Computed values

interstitial Fe near the Si(001)/Si4O5N2 interface, 0.2 Å into the Si from interface 2, bonded to 1 N + 4 Si at charge +2, bonded to 1 N + 5 Si at charge -1 / HSE06 (remark: one site in one model; one charge is only metastable; includes a wider rearrangement of the stack; not converged with the cell's size) / transition level above valence band of amorphous Si4O5N2 (0/-1) 4.19 eV / transition level below conduction band of amorphous Si4O5N2 (0/-1) 1.81 eV